DFT results

r²SCAN predicts that zinc-blende InP in F-43m has a highest phonon frequency of 10.4 THz, a direction-averaged slow transverse sound speed of 2.57 km/s, a direction-averaged fast transverse sound speed of 3.00 km/s and a direction-averaged longitudinal sound speed of 5.02 km/s.

PBEsol (partly with r2SCAN force constants) predicts that beta-silicon nitride has a highest phonon frequency of 33.4 THz, a direction-averaged slow transverse sound speed of 5.78 km/s, a direction-averaged fast transverse sound speed of 6.66 km/s and a direction-averaged longitudinal sound speed of 11.1 km/s.

HSE06 (partly with r2SCAN force constants) predicts that bixbyite indium(III) oxide has a highest phonon frequency of 18.9 THz, a direction-averaged slow transverse sound speed of 3.00 km/s, a direction-averaged fast transverse sound speed of 3.06 km/s and a direction-averaged longitudinal sound speed of 6.07 km/s.

HSE06 (partly with r2SCAN force constants) gives β-gallium(III) oxide in C2/m a highest phonon frequency of 24.1 THz and a direction-averaged longitudinal sound speed of 7.16 km/s.

HSE06 (partly with r2SCAN force constants) gives zincblende cadmium telluride a highest phonon frequency of 4.83 THz, a direction-averaged slow transverse sound speed of 1.56 km/s, a direction-averaged fast transverse sound speed of 1.88 km/s and a direction-averaged longitudinal sound speed of 3.28 km/s.

PBEsol (partly with r2SCAN force constants) predicts that monoclinic hafnia in P2₁/c has a highest phonon frequency of 24.0 THz, a direction-averaged slow transverse sound speed of 2.89 km/s, a direction-averaged fast transverse sound speed of 3.47 km/s and a direction-averaged longitudinal sound speed of 5.99 km/s.

HSE06 (partly with r2SCAN force constants) gives cubic aluminum arsenide a highest phonon frequency of 12.0 THz, a direction-averaged slow transverse sound speed of 3.28 km/s, a direction-averaged fast transverse sound speed of 3.79 km/s and a direction-averaged longitudinal sound speed of 6.10 km/s.

r²SCAN predicts that 3C-silicon carbide in F4̄3m has a highest phonon frequency of 29.3 THz, a direction-averaged slow transverse sound speed of 7.46 km/s, a direction-averaged fast transverse sound speed of 8.67 km/s and a direction-averaged longitudinal sound speed of 12.6 km/s.